PBEsol ΔSCF on r2SCAN+rVV10 geometries predicts that a surface O atom (bonded to 2 Si; 1.7 Å below the surface's top heavy atom; one of 4 alike) of (101) face of alpha-cristobalite (SiO2) bearing 4.9 silicon-bonded CH3 groups per square nanometer (remark: its lab check passed, but had no case like this) has an O 1s BE (vs. E_vac, one-point calibration to experiment) of 536.92 eV and an O 1s chemical shift referenced to the substrate's own O 1s line of 0.12 eV.
r2SCAN ΔSCF on r2SCAN+rVV10 geometries predicts that a surface O atom (bonded to 3 Hf, and to Mo of the adsorbate; 1.2 Å below the adsorbate-free surface's top heavy atom) beside the adsorbed product of the step MoO2Cl2 → MoO2Cl* + Cl* on bare monoclinic HfO2(-111) (coverage 0.76 per nm²) (remark: its lab check passed, but had no case like this; the product may have lower forms) has a BE(O 1s) relative to E_vac of the surface prior to adsorption (single-line experimental calibration) of 535.61 eV, an O 1s chemical shift referenced to the substrate's own O 1s line of 0.13 eV, an initial-state component of the O 1s binding energy shift with respect to the substrate line of 0.12 eV and a final-state contribution to the O 1s core-level shift relative to the substrate peak of 0.01 eV.
PBEsol ΔSCF on r2SCAN+rVV10 geometries predicts that an O atom (in C2H4O; bonded to C, and to 2 Al of the surface) of reacted MeCHO (bonded to the surface, from which H2O came loose) on amorphous Al2O3 with 7.2 OH per nm² (coverage 0.90 per nm²) (remark: one small patch, and a learned potential made the glass; the surface is metastable, as it has a lower form; other products may be lower) has a BE(O 1s) relative to E_vac of the surface prior to adsorption (single-line experimental calibration) of 537.02 eV and an O 1s chemical shift referenced to the substrate's own O 1s line of 0.98 eV.